Simulation summary

| Crystal | Symmetry | Theory | Energy of formation [eV/atom] |
|---|---|---|---|
| MnN | P6_3/mmc, #194 | r2SCAN | -0.6 |
| La24HfTi11O60 | Pm, #6 | r2SCAN | -3.7 |
| CaTiTeO6 | P312, #149 | HSE06 | -2.3 |
| Ag16Ga7Al8VS32 | I-4 | r2SCANh | -0.8 |
| CdAu2GeTeSe3 | Cm | r2SCAN+rVV10 | -0.2 |
| Dy3CoGe3 | C2/m, #12 | r2SCAN | -0.8 |
| HfSiS | P4/nmm | r2SCAN | -1.3 |
| Li4Mn3O7 | P-1 | r2SCAN+U | -2.2 |